Formula	Space group	System	Method	Transition level above valence band (+1/-1) [eV]	Transition level below conduction band (+1/-1) [eV]
Ag3SbSe2S2	No. 5	F_{Se}	hybrid DFT (HSE06)	0.89	0.19